Q: What does r2SCAN meta-GGA give for the BiScTeO6(0001) surface (P-31c) (terminated by a half layer of Bi, with 3 O beneath)?
A: The directionally averaged tensile surface stress is -0.1 N/m.